- o-hafnium oxide in Pca2_1, oxygen-site fluorine, 3-coordinate O site, mean O–Hf bond length 2.10 Å, spin-only moments 0 μB (charge +1) and 1 μB (charge 0): DFT-r2SCAN (remark: one charge is never the lowest (negative U); such energies were too low in their lab check) vertical photoionization energy (electron release from charge 0) 1.27 eV, vertical emission energy if radiative (hole capture at charge 0) 3.67 eV